Computed values

According to HSE06, C14H20N2O2 in P21/c has a calculated least direct gap of 4.05 eV and a calculated band gap with spin-orbit coupling of 4.05 eV.

At the r²SCAN level, Ta5Ga2C3 in R-3m shows an elastic constant (C11) of 413 GPa, an elastic constant (C12) of 126 GPa, an elastic constant (C13) of 158 GPa, an elastic constant (C33) of 362 GPa, an elastic constant (C44) of 165 GPa and an elastic constant (C14) of -6.8 GPa.

According to r²SCAN, Sr2Au5Zn5 in Pmmm has a formation energy of -0.48 eV/atom.

At the r²SCAN level, MnFe3 in Fm-3m shows an interband ε2 (0.5 eV) of 87, an interband ε2 (0.75 eV) of 37, an interband ε2 (1 eV) of 17, an interband ε2 (1.25 eV) of 13, an interband ε2 (1.5 eV) of 12 and an interband ε2 (2 eV) of 13.

At the r²SCAN level, K2HgCl4·H2O in Pbam shows a r2SCAN gap without the coupling of 3.12 eV.

At the r2SCAN+rVV10 shifted to the HSE06 gap level, C24H12 in P21/c shows a refractive index at long wavelengths of 2.18, an electronic permittivity of 4.76, a refractive index at 589 nm of 2.44, a birefringence at long wavelengths of 0.406, a birefringence at 589 nm of 0.513 and a Abbe number of 4.9.

According to r²SCAN, Cd2PaPuO8 in Cmmm has a formation energy of -2.42 eV/atom.

At the r²SCAN level, Pd5Au2Al in I4/mmm shows a states at the Fermi level of 0.76 per eV per atom.

At the r2SCAN+rVV10 level, Sr2RhN in P4/mmm shows a field gradient Vzz (Sr) of -14.4 ×10²¹ V/m², a field gradient's asymmetry (Sr) of 0.53, a quadrupole coupling size (Sr) of 106 MHz, a highest NQR line (Sr) of 17.3 MHz, a field gradient Vzz (Rh) of -17.7 ×10²¹ V/m² and a field gradient's asymmetry (Rh) of 0.00.

According to r²SCAN, FeNiRhCu in F-43m has an interband ε2 (0.5 eV) of 23, an interband ε2 (0.75 eV) of 42, an interband ε2 (1 eV) of 48, an interband ε2 (1.25 eV) of 42, an interband ε2 (1.5 eV) of 36 and an interband ε2 (2 eV) of 38.

At the r2SCAN+rVV10 shifted to the HSE06 gap level, K2Na2US4 in C2/m shows an onset of direct absorption at 1 per μm of 3.09 eV, a calculated onset above band gap of 0.22 eV, an onset of direct absorption at 10 per μm of 3.89 eV, a direct absorption at 589 nm of 0.00 per μm and an efficiency of an ideal solar cell 0.5 μm thick by direct absorption of 2.1 %.

According to HSE06, Np2ClF5 in Immm has a calculated least direct gap of 3.90 eV.

According to r²SCAN, MnCo4Ga3 in R-3m has an elastic constant (C11) of 306 GPa, an elastic constant (C12) of 103 GPa, an elastic constant (C13) of 84.3 GPa, an elastic constant (C33) of 357 GPa, an elastic constant (C44) of 66.6 GPa and an elastic constant (C14) of -44.2 GPa.

At the r2SCAN+rVV10 level, C20H32CoN10O8 in P-1 shows a distance to the next valence band of its spin of 0.06 eV and a distance to the valence top of the other spin of 0.23 eV.

According to r²SCAN, Hf2Ti4Sn3N3 in C2/c has a states at the Fermi level of 0.58 per eV per atom.

At the HSE06 level, CeNpN3 in Pnma shows a calculated band gap of 0.63 eV.